Calculated properties

[r2SCAN+U+rVV10] CrVO3(OH) (Pm): energy gain of the FM state over the most stable alternative spin configuration = 23 meV per magnetic atom
[r2SCAN+U] MnPa2O6 (Immm): energy gain of the FM state over the most stable alternative spin configuration = -3 meV per magnetic atom
[r2SCAN+rVV10] VMoO4F2 (P-1): energy gain of the FM state over the most stable alternative spin configuration = -31.7 meV per magnetic atom
[r2SCAN] CaFeSiO5 (C2/c): energy gain of the FM state over the most stable alternative spin configuration = -44 meV per magnetic atom
[r2SCAN+U] CoMnFe2O6 (R3): energy gain of the FM state over the most stable alternative spin configuration = -131.3 meV per magnetic atom
[r2SCAN] Fe3Pt (R-3m): energy gain of the FM state over the most stable alternative spin configuration = 171 meV per magnetic atom
[r2SCAN] IrO2F2 (I4_1md): energy gain of the FM state over the most stable alternative spin configuration = -95 meV per magnetic atom
[r2SCAN+U+rVV10] Mn2ZrW2I14 (C2): energy gain of the FM state over the most stable alternative spin configuration = -96 meV per magnetic atom